Computed values

Formula; System; Functional; Remark; Result
bare monoclinic HfO2(001); "F atom (in F5W; bonded to W, and to Hf of the surface; F-W 1.93 Å, F-surface Hf 2.39 Å) of reacted WF6 (split into F5OW (with O from the slab, on Hf) and F (on Hf)), coverage 0.95 per nm²"; r2SCAN+rVV10; "the surface is metastable, as it has a lower form; other products may be lower"; height z (z = 0 at the top heavy atom of the adsorbate-free surface) 0.6 Å
Pca2_1 ZrO2:(La,Y) with 3.12% La and 3.12% Y on the cation sublattice and 1.56% charge-compensating V_O on the O sublattice; fully relaxed Zr30LaYO63 supercell, one special quasi-random structure; GGA-PBEsol; not checked against measurements; "bulk modulus K (VRH) 196 GPa; Hill shear modulus, GH 95 GPa"
adsorbate-free Ir(111); "surface Ir atom (bonded to 9 Ir, and to C of the adsorbate; 0.1 Å above the adsorbate-free surface's top heavy atom) beside reacted ZnMe2 (split into CH3Zn (on Ir) and CH3 (on Ir)), surface concentration Γ = 0.98 nm⁻²"; r2SCAN ΔSCF on r2SCAN+rVV10 geometries; "its lab check passed, but had no case like this; other products may be lower"; "Ir 4f7/2 core-electron binding energy (CEBE) from EF on a scale anchored to one measured line 60.48 eV; ΔBE(Ir 4f7/2) vs. the substrate peak -0.33 eV; Ir 4f7/2 BE shift from the substrate line (initial-state part only) -0.43 eV; final-state contribution to the Ir 4f7/2 core-level shift relative to the substrate peak 0.10 eV"
a Si dangling bond (backed by two Si and one O) near the interface of HfO2/SiO2 on Si(001); 0.6 Å into the Si from interface 1, the upper (001) face of Si against SiO2, total charge 0, reaction: Si• + HF → Si-F + H; HISS + transition-state theory with a kT/h prefactor; "one path at one site in one model; the released atom ends up bonded, not free; not checked against measurements"; "common logarithm of the zero-point-corrected back-reaction rate in s⁻¹ at 125 °C -9.6; common logarithm of the zero-point-corrected back-reaction rate in s⁻¹ at 400 °C -0.2"